- In segregated at the Σ7 (21-30)[0001] symmetric tilt grain boundary in hcp Ru, one solute atom per 0.61 nm²: DFT-PBEsol (remark: the same calculation in r2SCAN missed its lab check) E_seg,min (from a bulk Ru substitutional site, negative if bound) -1.85 eV